Computed values

Q: What does PBEsol ΔSCF on r2SCAN+rVV10 geometries give for a surface Zn atom (bonded to 4 O; 1.8 Å below the adsorbate-free surface's top heavy atom) beside intact adsorbed RuCp2 on bare amorphous InGaZnO4 (coverage 0.86 per nm²) (remark: its lab check passed, but had no case like this; one small patch, and a learned potential made the glass; a bond of the surface opens)?
A: The core-level Zn 2p3/2 binding-energy shift (relative to the substrate's own line) is 0.33 eV.